Simulation summary

## a-InGaZnO4 (low density, 5.24 g/cc), Zn atom (with a share of the trapped electrons; neighbours O at 2.03, 2.13 and 2.15 Å; nearest metal Ga at 2.51 Å; 1.64 Å from the defect) at an O vacancy holding one H (charge -1; as H on metal; the missing O was bonded to 1 Ga and 2 Zn; nearest metals Zn at 1.6 Å, Ga at 1.7 Å, Zn at 2.1 Å, Zn at 2.8 Å and Zn at 3.7 Å)
LAK on r²SCAN geometries results
remark: such values missed their lab check; a learned potential made the glass; it may ionize in a larger cell; metals trap two of the electrons, and in HSE06 such forms are almost never as stable as charge +1
⁶⁷Zn NQCC (C_Q): -22.1 MHz
electric-field-gradient (EFG) asymmetry η: 0.79